According to DD-RSH-CAM, a rhenium dopant on a silicon site in orthorhombic Si2CN4 in No. 41 has a minimum Re–N interatomic distance in charge state -4 of 1.85 angstrom and a displacement of Re from the lattice site in charge state -4 of 0.88 angstrom.